First-principles data

Calculations on tetragonal MgInBr2Cl (P4/mmm, No. 123) with r²SCAN (remark: doubtful: the cell and its end members may not have kept one structure) yield a mixing energy relative to MgInCl3 and MgInBr3 in the Pm-3m structure of -4.103 meV/atom.